DFT results

We ran r2SCAN on LuOs$_{2}$AlC [Cmcm] and found that its highest magnetic moment on any atom is 0.05 Bohr magnetons, its magnetisation μ$_{0M}$ is 0.04 T and its absolute spin polarisation at the Fermi level is 6 %.

We ran r2SCAN on Cs3W2Co4As6 [I4/mmm] and found that its highest magnetic moment on any atom is 0.63 Bohr magnetons, its magnetisation μ$_{0M}$ is 0.00 T, its absolute spin polarisation at the Fermi level is 0.0 % and its energy by which FM order is favored over the best competing order is -5 meV per magnetic atom.

When Ni$_{5}$Be [P2/m] is calculated with r2SCAN (remark: the magnetic order is undecided), the highest magnetic moment on any atom is 0.81 Bohr magnetons, the magnetisation μ$_{0M}$ is 0.54 T, the absolute spin polarisation at the Fermi level is 64 % and the energy by which FM order is favored over the best competing order is 2 meV per magnetic atom.

When EuSi$_{2}$F [R$\bar{3}$m] is calculated with r2SCAN (remark: the magnetic order is undecided), the highest magnetic moment on any atom is 6.68 Bohr magnetons, the magnetisation μ$_{0M}$ is 1.04 T, the absolute spin polarisation at the Fermi level is 63 % and the energy by which FM order is favored over the best competing order is 2 meV per magnetic atom.

When ThRu$_{2}$Be$_{3}$ [P6/mmm] is calculated with r2SCAN, the highest magnetic moment on any atom is 0.16 Bohr magnetons, the magnetisation μ$_{0M}$ is 0.06 T and the absolute spin polarisation at the Fermi level is 8 %.

We ran r2SCAN+rVV10 on MnF$_{2}$ [P$\bar{3}$m1] and found that its highest magnetic moment on any atom is 4.25 Bohr magnetons, its magnetisation μ$_{0M}$ is 0.00 T and its energy by which FM order is favored over the best competing order is -1 meV per magnetic atom. In the lab, MnF2 (rutile, P42/mnm) shows an ordered moment of 5 μB (for Mn).

When Ce2Ni7RhP [Amm2] is calculated with r2SCAN (remark: the magnetic order is undecided), the highest magnetic moment on any atom is 0.09 Bohr magnetons, the magnetisation μ$_{0M}$ is 0.00 T, the absolute spin polarisation at the Fermi level is 12 % and the energy by which FM order is favored over the best competing order is 0.0 meV per magnetic atom.

When Y4MgNi2In [Amm2] is calculated with r2SCAN (remark: the magnetic order is undecided), the highest magnetic moment on any atom is 0.35 Bohr magnetons, the magnetisation μ$_{0M}$ is 0.00 T, the absolute spin polarisation at the Fermi level is 0.0 % and the energy by which FM order is favored over the best competing order is -2 meV per magnetic atom.

We ran r2SCAN on VCr2B4 [Immm] and found that its highest magnetic moment on any atom is 1.23 Bohr magnetons, its magnetisation μ$_{0M}$ is 0.00 T, its absolute spin polarisation at the Fermi level is 0.0 % and its energy by which FM order is favored over the best competing order is -41 meV per magnetic atom.

When ThMnGe3 [I4mm] is calculated with r2SCAN, the highest magnetic moment on any atom is 1.95 Bohr magnetons, the magnetisation μ$_{0M}$ is 0.17 T, the absolute spin polarisation at the Fermi level is 24 % and the energy by which FM order is favored over the best competing order is 50 meV per magnetic atom.

When LiBa$_{3}$Tb$_{8}$Pd$_{4}$O$_{20}$ [P1] is calculated with r2SCAN (remark: 4f moments left out; the magnetic order is undecided), the highest magnetic moment on any atom is 0.10 Bohr magnetons, the magnetisation μ$_{0M}$ is 0.02 T, the absolute spin polarisation at the Fermi level is 85 % and the energy by which FM order is favored over the best competing order is 5 meV per magnetic atom.

We ran r2SCAN on K2NiF4-type Eu$_{2}$TiO$_{4}$ and found that its highest magnetic moment on any atom is 6.57 Bohr magnetons, its magnetisation μ$_{0M}$ is 1.74 T, its absolute spin polarisation at the Fermi level is 86 % and its energy by which FM order is favored over the best competing order is 6 meV per magnetic atom.